1. trigonal SnSi2CGe2 (space group P3m1, trigonal), (11-20) facet, 7.5 Å film: DFT-PBE (remark: doubtful: so small a gap may close between the k-points) calculated energy band gap 0.03 eV
2. NaCl-type LaAs, (001) facet, 6.1 Å film: DFT-PBEsol (remark: doubtful) mean density of states in a window of roughly ±0.2 eV centred on EF 0.060 states/eV per atom
3. Ta3Pb (space group Pm-3n), Nb substituting for Ta, 4.17% Nb: DFT-PBEsol (remark: doubtful) mean density of states in a window of roughly ±0.4 eV centred on EF 0.884 states/eV per atom
4. VO2, (100) film, about 9 Å thick: DFT-PBE vacuum work function 5.79 eV
5. trigonal TiSi5C6 (space group P3m1, trigonal): DFT-PBEsol lattice constant a 3.114 Å, c-axis length 15.38 Å
6. tetragonal NaZnP (space group P4/nmm, tetragonal): DFT-PBEsol cell volume per atom 18.3 Å3/atom
7. InSbTeSe2, 2D slab: DFT-PBE (remark: doubtful: it includes the strain energy of another functional's geometry) alloy formation energy referenced to the corresponding InSbTe3 and InSbSe3 sheets 24.09 meV atom⁻¹
8. ferroelectric LiNbO3: HSE06@PBE calculated energy band gap 5.46 eV; vs experiment: optical gap = 3.72 eV (single crystal, nominally pure, congruent composition (Li-deficient), optical transmission edge)
9. cubic BAs, (110) facet, 10.2 Å film: DFT-PBE electron affinity 4.73 eV
10. trigonal Ti3Ta2Nb3C4 (space group P3m1, trigonal), chlorine substituting for carbon (site 1 of 4), 25% Cl: DFT-PBEsol (remark: doubtful: the average over energy may be far from the value at the Fermi level itself, and can even change the other way) mean density of states in a window of roughly ±0.4 eV centred on EF 0.757 states/eV per atom
11. cubic ordered Cs0.75Rb0.25H (space group Pm-3m, cubic): DFT-r2SCAN formation energy referenced to the Fm-3m phases of RbH and CsH 8.919 meV atom⁻¹
12. orthorhombic WVS3Te (space group Pmn2_1, orthorhombic): PBE+D3(BJ) ΔHf -0.74 eV/atom
13. tetragonal Na3Sn (space group I4/mmm, tetragonal), (100) facet, 9.6 Å film: DFT-PBEsol average nearest-neighbor distance ⟨dNN⟩ 3.194 Å, separation of the film's two opposite outermost atomic planes 7.675 Å, shortest interatomic distance d_min 3.161 Å
14. ordered GaAs0.4Sb0.6, (100) slab, about 8 Å thick ({110} on the underlying cubic axes): DFT-PBEsol electron affinity 3.99 eV
15. tetragonal SrZnNF (space group P4/nmm, tetragonal), (100) facet, 3.7 Å film: AM05 surface formation energy 0.85 J m⁻²
16. MgZnSe2 (space group P3m1): DFT-PBEsol εs 8.8
17. zinc-blende SiGe (space group F-43m): MACE-MPA-0 (machine-learned potential) cell volume per atom 21.7 Å3/atom
18. trigonal MgCd2Hg3Te6 (space group P3m1, trigonal), gold substituting for mercury (site 2 of 3), 16.7% Au: DFT-r2SCAN lattice constant a 4.621 Å, c-axis length 22.45 Å, avg. dopant–NN distance (4 neighbors) 2.751 Å, change in average atomic volume -1.584 %
19. trigonal ordered InP0.5Sb0.5 (space group P3m1, trigonal), (11-20) facet, 4.4 Å film: PET-OMat-S+D3(BJ) (machine-learned potential) surface formation energy 0.48 J m⁻²
20. rhombohedral AlBAs2 (space group R3m, rhombohedral), (11-20) facet, 9.3 Å film: DFT-PBE surface formation energy 0.52 J m⁻²
21. monoclinic NiAgCu4 (space group Cm, monoclinic), (010) facet, 7.4 Å film: RPBE mean density of states in a window of roughly ±0.2 eV centred on EF 0.443 states/eV per atom
22. wurtzite AlN (space group P63mc), (10-10) surface, 8.1 Å film: DFT-PBEsol calculated energy band gap 2.58 eV; vs experiment: bulk AlN (wurtzite, P63mc): band gap = 6.2 eV (298 K)
23. NbSSe, 2D slab: HSEsol (remark: doubtful: this k-mesh is coarse for a metal) vacuum work function 6.01 eV
24. tetragonal Zr2TaC2N (space group I4/mmm, tetragonal), (001) facet, 20.5 Å film: LDA (VWN) (remark: doubtful: it includes the strain energy of another functional's geometry) surface formation energy 1.96 J m⁻²
25. tetragonal CoAgAl2 (space group P4/mmm, tetragonal), copper substituting for silver, under -3% of biaxial strain in the (001) plane (on the ordered crystal's own axes), 1 in 8: AM05 mean density of states in a window of roughly ±0.4 eV centred on EF 0.450 states/eV per atom, total spin magnetic moment of the cell 0.000 Bohr magnetons, largest single-site spin moment (m_max) 0.001 Bohr magnetons
26. monoclinic MnZnS2 (space group Cm, monoclinic): PBE0 calculated maximum bandgap in the neighbourhood of the Fermi energy 3.778 eV, calculated E_LUMO − E_HOMO 3.778 eV, largest single-site spin moment (m_max) 4.394 Bohr magnetons
27. tetragonal RuO2 (space group P4_2/mnm, tetragonal): DFT-PBEsol lattice constant a 4.469 Å, c-axis length 3.093 Å, density ρ 7.155 g/cc, average nearest-neighbor distance ⟨dNN⟩ 1.934 Å, shortest interatomic distance d_min 1.934 Å; vs experiment: a = 4.51, c = 3.11 Å (tetragonal), density = 6.97 g/cm³ (rutile)
28. hcp Pb (space group P6_3/mmc, hexagonal), (0001) facet, 8.8 Å film: DFT-PBEsol mean density of states in a window of roughly ±0.2 eV centred on EF 0.938 states/eV per atom
29. cubic MnZrF6, neutral manganese vacancy, 32-atom cell: DFT-r2SCAN average outward displacement of the defect's nearest neighbors 0.102 Å, maximum host-atom displacement 0.123 Å
30. tetragonal LaAlO3 (space group I4/mcm, tetragonal), (100) facet, 8.1 Å film: DFT-PBE electron affinity 2.38 eV
31. ZnNi3O4 (space group Pm-3m): LDA (VWN) (remark: not the ground state; doubtful: it includes the strain energy of another functional's geometry) formation energy referenced to the Fm-3m phases of NiO and ZnO 14.34 meV atom⁻¹
32. hcp Ir (space group P6_3/mmc, hexagonal), (10-10) facet, 14.1 Å film: DFT-PBEsol surface formation energy 2.70 J m⁻²